{"formula": "wurtzite zinc(II) oxide", "case": "Li–Li defect pair (Li_{Zn}–Li_{i})", "xc": "HSE06", "remark": "shallow levels aren't counted", "only stable charge [e]": 0}
{"formula": "(001)-oriented La2C2Cl surface", "sg": "C2/c, no. 15", "case": "outermost layer half a layer of Cl, subsurface La", "xc": "r2SCAN", "tensile surface stress averaged over directions [N/m]": 0.6}
{"formula": "(010)-oriented Sr2Mn2O5 surface", "sg": "Pbam, no. 55", "case": "outermost layer O, subsurface Sr", "xc": "r2SCAN+U", "surface energy [J/m2]": 1.15}
{"formula": "Mg4TeSe2S", "sg": "P-4m2", "case": "N on S's site, in the growth that favours it most", "xc": "r2SCAN+rVV10 with HSE06 band edges", "remark": "further charges may be stable", "formation energy with Fermi level at valence band top (charge 0) [eV]": 1.89, "formation energy with Fermi level at valence band top (charge -1) [eV]": 2.51}